With r2SCAN+D3(BJ)-ATM, we obtain for P substituting for Se in MgZn5S5Se (space group P3m1) (1 in 4) a substitution energy E_sub of 1.99 eV.
Calculations on an ultrathin sheet of Hf₃TiS₆Se₂ (space group #8) (1 ML) with LDA yield an electron affinity (EA) of 5.69 eV.
Calculations on the PtAu (100) surface (space group #65) (6.9 Å thick) with r2SCAN+SOC yield a surface energy of 1.90 J/m².
With PBEsol, we obtain for a nickel-on-tantalum substitution (NiTa) in TiAl3-type TaPd₃ (1/9 substitution) a near-Fermi-level density of states (DOS, window half-width ≈ 0.4 eV) of 0.492 states/eV per atom, a spin polarization P close to the Fermi level of -4.22 %, a total spin moment per cell of 1.387 μ_B and a largest local spin magnetic moment μ_spin of 0.744 μ_B.
Calculations on TaTi₂Mo₅ (space group #131) with r2SCAN yield an average volume per atom of 15.9 Å3/atom.
With r2SCAN, we obtain for BaNiAuP (space group P4/nmm) a cell length a of 3.914 Å, a lattice constant c of 11.33 Å, a density of 8.117 g/cm³, an avg. NN distance r_NN of 2.635 Å and a minimum nearest-neighbour distance of 2.254 Å.
Calculations on a neutral scandium vacancy defect (VSc) in ScHf₂ZrN₄ (space group #10) (32 atoms per supercell, pure elements as reference) with r2SCAN yield a formation energy of 3.10 eV.
With WC, we obtain for NbMo15 (space group Pm-3m) a near-Fermi-level density of states (DOS, window half-width ≈ 0.4 eV) of 0.621 states/eV per atom.
With EAM (force field), we obtain for MoFe₄ (space group #87) a K_0 of 184 GPa.
Calculations on Ge substituting for As (site 5 of 8) in InGa3Al4As8 (space group Cm) (1 in 24) with MACE-MPA-0 (machine-learned potential) yield a substitution energy E_sub of 1.43 eV.
With rMS-RPBEl, we obtain for the LaY₄As₅ (100) surface (space group #12) (11.9 Å thick) (remark: doubtful: it includes the strain energy of another functional's geometry) a surface energy of 1.53 J/m².
With HSE06, we obtain for a neutral oxygen vacancy defect (VO) (4-fold site) in Cs₂U₂O₇ (space group #12) (33 atoms per supercell, pure elements as reference) (remark: doubtful: it includes the strain energy of another functional's geometry) a formation energy of 4.08 eV.
Calculations on a lithium-on-silver substitution (LiAg) (next to 3 In and 6 Sr) in SrAgIn (space group #157) (1/9 substitution) with PBEsol yield a substitution energy E_sub of 0.37 eV.
With HSE06, we obtain for the FrKI₂ (112̄0) surface (space group #166) (13.0 Å thick) a surface energy of 0.14 J/m².
Calculations on ZrScPd16 (space group C2/m) with PET-MAD-S 1.6 (machine-learned potential) yield an average volume per atom of 15.4 Å3/atom.
Calculations on Al₂PSb (space group #31) with PBEsol yield an E_f of -0.28 eV/atom.